DFT results

| Compound | Case | Theory | Remark | Result |
|---|---|---|---|---|
| pristine (001) facet of C54-type TiSi2 | Ta atom (in C8H24N4Ta; bonded to 4 N, and to 2 Si of the surface) of reacted Ta(NMe2)5 (split into C8H24N4Ta (on Si and Ti) and C2H6N (on Ti)), surface coverage 0.64 nm⁻² | r²SCAN ΔSCF on r²SCAN+rVV10 geometries | its lab check passed, but had no case like this; the thin slab distorts; the surface is metastable, as it has a lower form; its calibration, in a metal, may not carry over; other products may be lower; less sure for a transition metal in a compound | Ta 4f7/2 XPS peak position on a Fermi-referenced binding-energy scale calibrated with one measured line 23.66 eV |
| clean (100) facet of the cubic polymorph of TaN (distorted structure) | surface Ta atom (bonded to H and 4 N, and to Si of the adsorbate; 0.5 Å below the adsorbate-free surface's top heavy atom; one of 2 alike) beside reacted trisilylamine (split into SiH2 (on N and Ta), 3 × H (on Ta) and H4NSi2 (on N and Ta)), surface coverage 0.65 nm⁻² | RPBE ΔSCF on r²SCAN+rVV10 geometries | its lab check passed, but had no case like this; the thin slab distorts; the surface is metastable, as it has a lower form; the slab is probably too thin, so it may be 0.4 eV off; its calibration, in a metal, may not carry over; other products may be lower | Ta 4f7/2 XPS peak position on a Fermi-referenced binding-energy scale calibrated with one measured line 23.12 eV |
| pristine RuAl(110) | Ta atom (bonded to 5 Cl, and to Al of the surface) of intact adsorbed TaCl5, surface coverage 1.00 nm⁻² | PBEsol ΔSCF on r²SCAN+rVV10 geometries | its lab check passed, but had no case like this; its calibration, in a metal, may not carry over; at best metastable, as a reacted form is lower; less sure for a transition metal in a compound | Ta 4f7/2 XPS peak position on a Fermi-referenced binding-energy scale calibrated with one measured line 24.17 eV |
| Si(100)-(2×1), with one OH and one H on each dimer, and every OH on the same side of the row | Ta atom (bonded to 5 Cl, and to O of the surface) of intact adsorbed TaCl5, coverage 0.85 per nm² | r²SCAN ΔSCF on r²SCAN+rVV10 geometries | its lab check passed, but had no case like this; its calibration, in a metal, may not carry over; less sure, as electrons probably drifted into a level that the hole pulls down; less sure for a transition metal in a compound | Ta 4f7/2 XPS peak position on a binding-energy scale zeroed at the adsorbate-free surface's vacuum level and calibrated with one measured line 31.02 eV |